Computed values

gas-phase insertion pathway from WF6 + GeH2 to W(GeH2F)F5 by ωB97X-D3(BJ) => Hirshfeld partial charge on W in the reaction product 0.83 e, Hirshfeld partial charge on Ge in the reaction product 0.34 e